First-principles data

NbV₅ (C2/m, no. 12) by r²SCAN+D3(BJ) => density of electronic states g(E) within roughly 0.4 eV on either side of the Fermi level 1.485 states/eV per atom
ZrMoN (P4/nmm) by hybrid DFT (HSE06) => lowest optical phonon frequency at Γ (imaginary shown as negative) 142.0 1/cm
β-MoGe2 (I4/mmm), +1.5% shear strain between [001] and [100] by hybrid DFT (HSE06) => density of electronic states g(E) within roughly 0.2 eV on either side of the Fermi level 0.072 states/eV per atom, E_strain 1.864 meV/atom, σ_shear 2.683 GPa
In₂SbBi (I4̄2d, no. 122) by DFT-PBEsol => atomic volume 36.3 Å^3/atom